{"compound": "Na3Ca4(PO4)3(TeO3)", "space_group": "P6_3", "method": "r2SCAN", "r2SCAN gap without the coupling [eV]": 5.27}
{"compound": "IrSiSe", "space_group": "P2_1/c", "method": "r2SCAN", "r2SCAN gap without the coupling [eV]": 1.18}
{"compound": "LaAgSe2", "space_group": "P2_1/c", "method": "r2SCAN", "r2SCAN gap without the coupling [eV]": 1.37}
{"compound": "Rb2BrF", "space_group": "P4/nmm", "method": "r2SCAN", "r2SCAN gap without the coupling [eV]": 4.99}
{"compound": "ordered Ba0.5Ca2.5As2", "space_group": "C2/m", "method": "r2SCAN", "r2SCAN gap without the coupling [eV]": 1.08}
{"compound": "C14H14FeO7", "space_group": "P21", "method": "r2SCAN", "r2SCAN gap without the coupling [eV]": 3.52}
{"compound": "Ti2Pt2InBi", "space_group": "I-42d", "method": "r2SCAN", "r2SCAN gap without the coupling [eV]": 0.87}
{"compound": "LiCuP2O6", "space_group": "C2/c", "method": "r2SCAN", "r2SCAN gap without the coupling [eV]": 2.55}
{"compound": "CaZnP2O7", "space_group": "P2_1/c", "method": "r2SCAN", "r2SCAN gap without the coupling [eV]": 5.39}
{"compound": "SrPb2MgCl8", "space_group": "P2/m", "method": "r2SCAN", "r2SCAN gap without the coupling [eV]": 4.11}
{"compound": "NaLiTlCl3", "space_group": "P2_1/m", "method": "r2SCAN", "r2SCAN gap without the coupling [eV]": 4.55}
{"compound": "RbCaYCl6", "space_group": "P-31c", "method": "r2SCAN", "r2SCAN gap without the coupling [eV]": 5.94}
{"compound": "Li3TeSe3Cl", "space_group": "R3m", "method": "r2SCAN", "r2SCAN gap without the coupling [eV]": 1.98}
{"compound": "C7H8FNO2S", "space_group": "P2_1/c", "method": "r2SCAN", "r2SCAN gap without the coupling [eV]": 4.01}
{"compound": "PbAlO(AsO4)", "space_group": "C2/c", "method": "r2SCAN", "r2SCAN gap without the coupling [eV]": 3.75}
{"compound": "ZnScRhO4", "space_group": "Imma", "method": "r2SCAN", "r2SCAN gap without the coupling [eV]": 1.16}
{"compound": "Ba4LaTiNb3O15", "space_group": "P3m1", "method": "r2SCAN", "r2SCAN gap without the coupling [eV]": 3.18}
{"compound": "K2MgSnS4", "space_group": "I-4", "method": "r2SCAN", "r2SCAN gap without the coupling [eV]": 3.04}
{"compound": "C12H10AgN3O5", "space_group": "C2", "method": "r2SCAN", "r2SCAN gap without the coupling [eV]": 2.08}
{"compound": "C8H14CaCl2N6O4", "space_group": "P-1", "method": "r2SCAN", "r2SCAN gap without the coupling [eV]": 4.00}
{"compound": "Cu3NbSe3S", "space_group": "R3m", "method": "r2SCAN", "r2SCAN gap without the coupling [eV]": 1.57}
{"compound": "KBiCu2S3", "space_group": "P-1", "method": "r2SCAN", "r2SCAN gap without the coupling [eV]": 0.81}
{"compound": "Na2LiCuTe2", "space_group": "Ibam", "method": "r2SCAN", "r2SCAN gap without the coupling [eV]": 1.91}
{"compound": "CoTaTe2", "space_group": "P3m1", "method": "r2SCAN", "r2SCAN gap without the coupling [eV]": 0.53}